Al3BN2P2 (space group P-4m2), +2.4% biaxial strain in the (001) plane; PET-OMat-S+D3(BJ) (machine-learned potential); volume 13.0 Å3/atom
Mo5NbRh2 (space group P-4m2), on the lattice of Ta5NbRh2; DFT (r2SCAN); theoretical VBM–CBM gap 0.00 eV
Eu2PdCuP2 (space group P-6m2); DFT (PBEsol); bulk modulus K 90 GPa
AsPO4 (space group Cmcm); DFT (PBEsol) (remark: doubtful: two programs disagree under PBEsol); low-frequency dielectric constant 47.2
Al5P4As (space group I-4m2), at 4 GPa; PBEsol+D3; theoretical smallest direct gap 1.445 eV
Mn2CoSn (space group F-43m), -2% biaxial strain in the (111) plane; DFT (PBEsol) (remark: doubtful); minimum optical phonon frequency ω_min at the Γ point (imaginary modes negative) 193.2 cm^-1
PdPtGe (space group F-43m); DFT (LDA); DOS near EF (about ±0.2 eV) 0.492 states/eV per atom; Fermi velocity averaged over the Fermi surface 5.946 10⁵ m/s
InGa4P2Sb3 (space group R3m), at 4 GPa; rVV10; DOS near EF (about ±0.2 eV) 0.031 states/eV per atom